| Crystal | Space group | System | Method | Result | experimental value |
|---|---|---|---|---|---|
| Sn4SSe5Te2 | P3m1 | +3% biaxial strain in the (0001) plane | PBE+D3(BJ) | lattice constant a 3.978 Å; lattice constant c 23.41 Å; density 5.989 g/cm³; mean distance to the nearest neighbour 2.788 Å; shortest distance from Te to its first shell of neighbours 2.928 Å; longest distance from Te to its first shell of neighbours 2.939 Å | - |
| trigonal zinc sulfide (ZnS) | P3m1 | - | PBE | lattice constant a 3.849 Å; lattice constant c 25.17 Å; density 4.007 g/cm³; mean distance to the nearest neighbour 2.358 Å; shortest distance from Zn to another atom 2.357 Å | ZnS (wurtzite, P63mc): density = 4 g/cm³ (293 to 298 K) |
| L12 AuCu3 | - | - | PBEsol | lattice constant a 3.715 Å; density 12.55 g/cm³; mean distance to the nearest neighbour 2.627 Å; shortest distance from Cu to its first shell of neighbours 2.627 Å; longest distance from Cu to its first shell of neighbours 2.627 Å | a = 3.743 Å (L1_2, 293 K) |
| rhombohedral Hf3TiN4 | R-3m | (0001)-plane biaxial strain: +1% | PBEsol | lattice constant a 3.167 Å; lattice constant c 30.32 Å; density 12.09 g/cm³; mean distance to the nearest neighbour 2.215 Å; shortest distance from Ti to its first shell of neighbours 2.182 Å; longest distance from Ti to its first shell of neighbours 2.182 Å | - |
| monoclinic SnPtS4 | P2/m | (100)-plane biaxial strain: -1% | PBE+D3(BJ) | lattice constant a 5.379 Å; lattice constant b 3.592 Å; lattice constant c 6.188 Å; density 6.140 g/cm³; mean distance to the nearest neighbour 2.421 Å; shortest distance from Sn to its first shell of neighbours 2.538 Å | - |
| CuGeO2 | C2/m | at 3 GPa | rev-vdW-DF2 | lattice constant a 4.559 Å; lattice constant b 4.096 Å; lattice constant c 9.301 Å; density 6.455 g/cm³; mean distance to the nearest neighbour 1.999 Å; mean distance from the Cu site to its 5 nearest neighbours 2.142 Å | - |
| rhombohedral YFe3 | R-3m | (0001)-plane biaxial strain: -1.6% | PBE | lattice constant a 5.008 Å; lattice constant c 24.52 Å; density 7.197 g/cm³; mean distance to the nearest neighbour 2.568 Å; shortest distance from Fe to its first shell of neighbours 2.445 Å; longest distance from Fe to its first shell of neighbours 2.544 Å | unstrained YFe3 (PuNi3 type, R-3m): a = 5.133, c = 24.6 Å |
| orthorhombic TiWAl | Fmm2 | ε_[010] = -1.6%, uniaxial | PBEsol | lattice constant a 4.620 Å; lattice constant b 13.74 Å; lattice constant c 8.804 Å; density 9.223 g/cm³; mean distance to the nearest neighbour 2.662 Å; shortest distance from Ti to its first shell of neighbours 2.672 Å | - |